{"formula": "Al4AuPd2Ni", "sg": "R-3m, No. 166", "xc": "r2SCAN", "formation energy [eV per atom]": -0.66}
{"formula": "C7H5BrO2", "sg": "C2/c, No. 15", "xc": "r2SCAN+rVV10", "formation energy [eV per atom]": -0.27}
{"formula": "Cr2GaMnTe6", "sg": "R3, No. 146", "xc": "r2SCAN+rVV10", "formation energy [eV per atom]": -0.35}
{"formula": "Ni4LaSb2", "sg": "P4_2/mnm, No. 136", "xc": "r2SCAN", "formation energy [eV per atom]": -0.38}
{"formula": "La2MgGaSe5", "sg": "Cmc21", "xc": "r2SCAN+rVV10", "formation energy [eV per atom]": -1.70}
{"formula": "YbNaFr2At6", "sg": "Fm-3m, No. 225", "xc": "r2SCAN+rVV10", "formation energy [eV per atom]": -1.33}
{"formula": "Mg3Cs4H10", "sg": "Cmce, No. 64", "xc": "r2SCAN", "formation energy [eV per atom]": -0.35}
{"formula": "Cs2HF", "sg": "R-3m, No. 166", "xc": "r2SCAN+rVV10", "formation energy [eV per atom]": -1.60}